First-principles data

According to GGA-PBE, the (10-10) surface of trigonal Cd1 Mn3 Te4 in P-3m1, No. 164 (t_film = 3.7 Å) (remark: not the ground state) has an E_surf of 0.4 J/m2. At the GGA-PBE level, TiVI6 in P-31m shows a mean density of states in a window of roughly ±0.4 eV centred on EF of 0.661 states/eV per atom, a near-EF spin polarization of 59.74 % and a largest atomic spin magnetic moment of 2.182 μ_B. At the PBE+D3(BJ) level, germanium substituting for aluminum (site 3 of 4) in trigonal ordered AlSe0.75S0.25 in P3m1, No. 156 (1 out of 16) shows a computed largest eigenvalue gap in the neighborhood of the Fermi level of 0.742 eV and a computed energy of the lowest unoccupied state relative to the highest occupied state of 0.000 eV. At the r2SCAN+D3(BJ) level, the (100) surface of orthorhombic ordered In0.5Ga0.5S in Pmn21, No. 31 (t_film = 7.5 Å) shows a computed minimum direct band gap of 1.787 eV. At the DFT-LDA level, the (111) surface of L12 Fe3Pt (t_film = 8.6 Å) shows a mean density of states in a window of roughly ±0.2 eV centred on EF of 1.323 states/eV per atom, a near-EF spin polarization of -55.71 % and a largest atomic spin magnetic moment of 2.784 μ_B. At the GGA-PBE level, SrCaPBr in P4/mmm shows a cell volume per atom of 29 Å^3/atom. At the PBE0@PBE level, the (001) surface of tetragonal AgReO4 (silver perrhenate) in I41/a, No. 88 (t_film = 11.6 Å) shows a computed minimum direct band gap of 4.689 eV. According to GGA-PBEsol, the (001) surface of monoclinic Ag1 Hf1 Rb1 Te3 in P21/m, No. 11 (t_film = 10.0 Å) has an E_vac − E_CBM of 4.3 eV. At the r²SCAN level, the (010) surface of monoclinic Ag1 In3 Na2 S6 in C2/m, No. 12 (t_film = 5.7 Å) shows an E_vac − E_CBM of 3.3 eV. According to GGA-PBE, cubic Al1 Nb6 Sb1 in Pm-3, No. 200 (remark: doubtful) has a mean density of states in a window of roughly ±0.4 eV centred on EF of 1.038 states/eV per atom. At the MS2 level, monoclinic ordered Sn0.75Ge0.25S2 in P2/m, No. 10 shows a computed minimum direct band gap of 1.463 eV. According to r²SCAN, cobalt substituting for iron in monoclinic NaFeO2 (sodium ferrite) in C2/m, No. 12 (1 out of 8) (remark: doubtful: the run may have ended in a false, metastable or unconverged electronic or spin state) has a computed largest eigenvalue gap in the neighborhood of the Fermi level of 0.575 eV and a computed energy of the lowest unoccupied state relative to the highest occupied state of 0.575 eV. At the GGA-PBE level, the (110) surface of Hf2Pd in I4/mmm (4.6 Å film) shows a mean density of states in a window of roughly ±0.2 eV centred on EF of 1.227 states/eV per atom. At the PBE+U level, rhombohedral Al1 O3 Ti1 in R3c, No. 161 shows a mean density of states in a window of roughly ±0.4 eV centred on EF of 0.468 states/eV per atom, a near-EF spin polarization of 100 % and a largest atomic spin magnetic moment of 0.943 μ_B. According to DFT-LDA, iron substituting for indium in tetragonal Al2 As1 In1 N2 in I-4m2, No. 119 (1 out of 5) has an a-axis length of 3.398 Å, a length of lattice vector c of 15.41 Å, an average bond length at the dopant site (4 nearest neighbors) of 2.020 Å and a per-atom volume change ΔV/V0 of -2.580 %. According to GGA-PBE, the (010) surface of M'-YTaO4 in P2/c (5.5 Å film) has an E_vac − E_CBM of 3.0 eV.